First-principles data

## Nb2ZrN in P4/nmm
r²SCAN results
optical reflectance for 589 nm light: 59.46 %
real part of the complex refractive index at 589 nm: 2.532
k at 589 nm: 3.537
real part of the complex refractive index at 193 nm: 1.383
k at 193 nm: 2.286

## RhMn3Zr4 in P4/mmm
LAK results
optical reflectance for 589 nm light: 46.37 %
real part of the complex refractive index at 589 nm: 2.263
k at 589 nm: 2.496
real part of the complex refractive index at 193 nm: 1.344
k at 193 nm: 2.331

## LaCePt8 in P4/nmm, 2 + 2 superlattice
PBEsol results
optical reflectance for 589 nm light: 59.48 %
real part of the complex refractive index at 589 nm: 3.763
k at 589 nm: 3.803
real part of the complex refractive index at 193 nm: 1.323
k at 193 nm: 2.054

## BaGe2 in P-3m1
WC results
optical reflectance for 589 nm light: 47.94 %
real part of the complex refractive index at 589 nm: 4.026
k at 589 nm: 2.382
real part of the complex refractive index at 193 nm: 0.624
k at 193 nm: 1.973

## AuTiGeSi in P4/nmm
LDA results
optical reflectance for 589 nm light: 61.80 %
real part of the complex refractive index at 193 nm: 1.170
k at 193 nm: 2.484

## orthorhombic NiGe in Pnma
PBEsol results
optical reflectance for 589 nm light: 57.19 %
real part of the complex refractive index at 589 nm: 3.116
k at 589 nm: 3.489
real part of the complex refractive index at 193 nm: 1.146
k at 193 nm: 2.468

## D019 SnTi3
SCAN results
optical reflectance for 589 nm light: 52.43 %
real part of the complex refractive index at 589 nm: 3.079
k at 589 nm: 3.042
real part of the complex refractive index at 193 nm: 1.615
k at 193 nm: 2.497

## NiCoRh2Mo4 in Pmm2, (1,1) superlattice
r²SCAN results
optical reflectance for 589 nm light: 62.22 %
real part of the complex refractive index at 589 nm: 4.651
k at 589 nm: 4.160
real part of the complex refractive index at 193 nm: 1.033
k at 193 nm: 2.745

## Mg2HgAs2 in P3m1
LDA results
optical reflectance for 589 nm light: 48.82 %
real part of the complex refractive index at 589 nm: 4.559
k at 589 nm: 2.175
real part of the complex refractive index at 193 nm: 0.830
k at 193 nm: 2.214

## Sr2Ag2AsBi in P3m1
OFR2 results
optical reflectance for 589 nm light: 50.96 %
real part of the complex refractive index at 589 nm: 5.110
k at 589 nm: 2.085
real part of the complex refractive index at 193 nm: 1.389
k at 193 nm: 1.820